Simulation summary

## α-PtO2 (P-3m1), +1.2% biaxial strain in the (0001) plane
PBE+D3(BJ) results
static dielectric constant: 11

## rock salt strontium telluride, under biaxial strain of +1.5% in the (001) plane
DFT (PBEsol) results
static dielectric constant: 12